First-principles data

Calculations on Sb5TeY6 [C2/m, no. 12] with r2SCAN+rVV10 yield a reflectivity for light of wavelength 450 nm of 38 %, a reflectivity for light of wavelength 550 nm of 39 %, a reflectivity for light of wavelength 633 nm of 39 % and a reflectivity for light of wavelength 650 nm of 38 %.

With r²SCAN, we obtain for ordered Y2CSe0.5S0.5 [P-6m2, no. 187] a mean atoms-in-molecules (AIM) charge on Y of 1.87 e, a mean atoms-in-molecules (AIM) charge on C of -2.30 e, a mean atoms-in-molecules (AIM) charge on Se of -1.41 e and a mean atoms-in-molecules (AIM) charge on S of -1.47 e.

Calculations on Br6Fe2H [P-1, no. 2] with r2SCAN+U+rVV10 yield an average electron effective mass of 43.00 m0.

With r2SCAN+rVV10, we obtain for rhombohedral C3H9In an energy above hull (E_hull) of 160 meV per atom, an atomisation energy per atom of 3.66 eV per atom and a mass density of 1.85 g cm⁻³.

Calculations on rhombohedral β-copper(I) thiocyanate with r²SCAN yield a dE_g/dP of -71.7 meV/GPa, a calculated band gap volume deformation potential of 3.22 eV, a calculated direct-gap volume deformation potential aV of -2.37 eV and a hydrostatic bulk modulus of 44.9 GPa.

With r²SCAN, we obtain for La4Ir2Cu intermetallic [C2/m, no. 12] a compression modulus of 51 GPa.

With r²SCAN, we obtain for cubic perovskite SrTaO3 [Pm-3m] (remark: metallic, and in good metals electrons carry most of the heat) a Pugh ratio (K/G) of 2.27, a longitudinal acoustic velocity of 6.30 km/s, a transverse acoustic velocity of 3.32 km/s, a Debye-averaged speed of sound of 3.71 km/s, a Debye temperature (ΘD) of 468 K and a theoretical minimum κL of 1.3 W m-1 K-1.

Calculations on C24H16Cl4I2N4O4Ru2 [P-1, no. 2] with r2SCAN+rVV10 shifted to the HSE06 gap yield a refractive index n for 589 nm light polarised at 39° to the c axis of 1.77, a refractive index at 589 nm for light polarized at 30° to a of 2.09 and a refractive index n for 589 nm light polarised nearly perpendicular to (010) of 2.26.